According to PET-MAD-S 1.6 (machine-learned potential), monoclinic Zr4IrPt7Ag4 (C2/m) (pair in the close arrangement) has a pair interaction energy (negative = attractive) of 0.006 eV. According to HSE06 hybrid DFT, triclinic Ti6RuSi11 (P1) (pair in the middle configuration) (remark: doubtful: it includes the strain energy of another functional's geometry) has a pair interaction energy (negative = attractive) of -0.570 eV. According to BEEF-vdW, triclinic Mg4Cd4S2AsTe5 (P1) (pair in the close arrangement) (remark: doubtful: it includes the strain energy of another functional's geometry) has a pair interaction energy (negative = attractive) of -0.479 eV. According to r2SCAN meta-GGA, Ag4In2B2PSe7 (P1) (middle pair) (remark: doubtful) has a pair interaction energy (negative = attractive) of -0.203 eV.